Task: estimate the r2SCAN+rVV10 result for the (115) surface of Ti2AlSi3 (space group Amm2).
Answer: γ$_{surf}$ 2.01 J m⁻²

Q: What does r2SCAN+rVV10 give for the (101) surface of As2Se2S (space group Pnma)?
A: The γ$_{surf}$ is 0.25 J m⁻².

Task: estimate the r2SCAN result for the (012) surface plane of Ca$_3$Ga$_8$Zn$_3$ (space group No. 71).
Answer: γ$_{surf}$ 0.80 J m⁻²

Task: estimate the r2SCAN+rVV10 result for the (110) surface of Cs2Ge2S5 (space group C2/c).
Answer: γ$_{surf}$ 0.27 J m⁻²

Q: What does r2SCAN+rVV10 give for the (001) surface plane of BeTe (space group No. 129)?
A: The γ$_{surf}$ is 0.13 J m⁻².

Q: What does r2SCAN give for the (213) surface plane of Cu$_4$Te$_4$Zr (space group No. 121) (remark: may be polar)?
A: The γ$_{surf}$ is 0.49 J m⁻².

Task: estimate the r2SCAN result for the (110) surface plane of MoNb (space group No. 227).
Answer: γ$_{surf}$ 2.68 J m⁻²

Q: What does r2SCAN give for the (101) surface plane of O$_{32}$SnZr$_{15}$ (space group No. 1)?
A: The γ$_{surf}$ is 1.42 J m⁻².

Task: estimate the r2SCAN result for the (302) surface plane of Sc$_5$Si$_4$ (space group No. 92).
Answer: γ$_{surf}$ 1.51 J m⁻²

Task: estimate the r2SCAN result for the (110) surface plane of BeS$_2$Zn (space group No. 122).
Answer: γ$_{surf}$ 0.61 J m⁻²

Task: estimate the r2SCAN result for the (100) surface plane of CaGe$_2$Pd$_4$ (space group No. 136).
Answer: γ$_{surf}$ 1.28 J m⁻²

Q: What does r2SCAN+rVV10 give for the (130) surface plane of Cd$_2$Cs$_3$HgSe$_9$Y$_3$ (space group No. 63)?
A: The γ$_{surf}$ is 0.41 J m⁻².

Task: estimate the r2SCAN+rVV10 result for the (13$\bar{1}$) surface plane of PbSe$_{48}$Si$_{23}$ (space group No. 5).
Answer: γ$_{surf}$ 0.14 J m⁻²

Q: What does r2SCAN give for the (221) surface plane of Heusler CuRh$_2$Sn (space group No. 225)?
A: The γ$_{surf}$ is 1.93 J m⁻².

Q: What does r2SCAN give for the (100) surface plane of kesterite BeCu$_2$S$_4$Sn?
A: The γ$_{surf}$ is 0.87 J m⁻².

Task: estimate the r2SCAN+rVV10 result for the (011) surface plane of AsPVW (space group No. 31).
Answer: γ$_{surf}$ 1.75 J m⁻²

Task: estimate the r2SCAN+rVV10 result for the (121) surface plane of orthorhombic LaO$_3$Sc.
Answer: γ$_{surf}$ 1.46 J m⁻²

Task: estimate the r2SCAN result for the (11-1) surface of NaHgGe (space group P21/c).
Answer: γ$_{surf}$ 0.46 J m⁻²

Task: estimate the r2SCAN+U result for the (010) surface of NaCaMgFeSi4O12 (space group C2) (remark: may be polar).
Answer: γ$_{surf}$ 1.33 J m⁻²

Task: estimate the r2SCAN+rVV10 result for the (21-30) surface of ZrNbGa (space group P63/mmc).
Answer: γ$_{surf}$ 2.35 J m⁻²

Q: What does r2SCAN+rVV10 give for the (130) surface plane of KScTe$_3$Zn (space group No. 63)?
A: The γ$_{surf}$ is 0.40 J m⁻².

Q: What does r2SCAN+rVV10 give for the (211) surface plane of Bi$_2$CaTl (space group No. 123) (remark: perhaps lowered by a distortion)?
A: The γ$_{surf}$ is 0.52 J m⁻².

Q: What does r2SCAN+rVV10 give for the (11$\bar{2}$0) surface plane of HfNi$_2$Sb (space group No. 194) (without spin polarization)?
A: The γ$_{surf}$ is 1.97 J m⁻².

Q: What does r2SCAN give for the (10$\bar{1}$1) surface plane of C$_2$SiZr$_4$ (space group No. 194)?
A: The γ$_{surf}$ is 1.90 J m⁻².

Task: estimate the r2SCAN+rVV10 result for the (211) surface plane of BEuPd$_3$ (space group No. 221).
Answer: γ$_{surf}$ 1.43 J m⁻²

Q: What does r2SCAN+rVV10 give for the (010) surface plane of PbSbTl$_2$ (space group No. 57)?
A: The γ$_{surf}$ is 0.41 J m⁻².

Task: estimate the r2SCAN result for the (001) surface of Y17BiIr6O36 (space group P1).
Answer: γ$_{surf}$ 1.19 J m⁻²

Task: estimate the r2SCAN result for the (001) surface plane of Cu$_5$O$_4$Si (space group No. 14) (remark: perhaps lowered by a distortion).
Answer: γ$_{surf}$ 0.78 J m⁻²

Q: What does r2SCAN give for the (11-2) surface of Sr2RuTaO6 (space group C2/m)?
A: The γ$_{surf}$ is 1.46 J m⁻².

Q: What does r2SCAN give for the (115) surface plane of B$_{10}$Rh$_{14}$Sr$_5$ (space group No. 69)?
A: The γ$_{surf}$ is 1.61 J m⁻².

Q: What does r2SCAN give for the (111) surface plane of CNTa$_4$ (space group No. 12)?
A: The γ$_{surf}$ is 2.30 J m⁻².

Task: estimate the r2SCAN result for the (110) surface plane of Ge$_4$Na$_{15}$ (space group No. 220).
Answer: γ$_{surf}$ 0.32 J m⁻²